Task: estimate the rev-vdW-DF2 result for a bilayer of BiTeI (Te-Bi-I from the bottom) in AbC AcB stacking (sites lettered from the bottom, anions in capitals) (remark: not checked against measurements).
Answer: potential step ΔV (upper minus lower vacuum) -767.0 mV, interlayer C-mode frequency (rigid-layer approximation) 11.2 cm-1 and interlayer breathing frequency ω_LB in the rigid-layer model 21.6 cm-1

Task: estimate the rev-vdW-DF2//r²SCAN+rVV10 result for the reaction N-H* + GaMe3 → N-GaMe2* + CH4 (first ligand exchange) on α-cristobalite SiO2(101) functionalized with 4.9 NH2 groups per square nanometer (1.63 nm² surface cell) (remark: not checked against measurements; the surface is metastable, as it has a lower form).
Answer: E_ads before reaction (negative = bound) -0.99 eV, ΔE_rxn (separated reactants → separated products) -1.05 eV, reaction energy at the best site found, after byproduct desorption and relative to the separated reactants -1.27 eV, reaction energy from isolated reactants to adsorbed products (before desorption) -1.26 eV and gaseous product desorption energy 0.21 eV